Crystal & Space group & Theory & Result \\
\hline
Cs6HI3Cl2 & C2/m & r²SCAN+rVV10 & nearest neighbours (Cs–H) 3.32 Å; nearest neighbours (Cs–Cl) 3.47 Å; nearest neighbours (Cs–I) 3.76 Å \\
Al2Te3 & Cc & r²SCAN+rVV10 & nearest neighbours (Al–Te) 2.54 Å \\
VS4At & P-1 & r²SCAN+rVV10 & nearest neighbours (S–S) 2.04 Å; nearest neighbours (V–S) 2.40 Å; nearest neighbours (At–At) 3.14 Å \\
LaZn6 & Pnma & DFT (r2SCAN) & nearest neighbours (Zn–Zn) 2.45 Å; nearest neighbours (La–Zn) 3.02 Å \\